Computed values

Task: estimate the DFT (PBEsol) result for Ti4InAlC2 in P-6m2 (-3% biaxial strain in the (0001) plane).
Answer: volume 13.5 Å³ per atom